Crystal & Space group & Case & Method & Traction (at a rigid opening of 2.2 Å) [GPa] \\
\hline
Al$_{2}$O$_{3}$ & R$\bar{3}$c, rhombohedral & (01$\bar{1}$2) cleavage through a layer of interstitial H, corundum structure, 8.2 H/nm² (2 per primitive surface cell), charge-neutral cell, cleaved between atomic planes spaced 1.35 Å apart, both surfaces O-terminated & r2SCAN & 3.21 \\